First-principles data

formula & space group & system & functional & exfoliation energy in HSE06+TS [meV/Å²] \\
\hline
SiB$_2$CS$_2$ & R3m, No. 160 & scheme: MBD, parts: layers & HSE06+TS (on r²SCAN+rVV10's structures) & 25.8 \\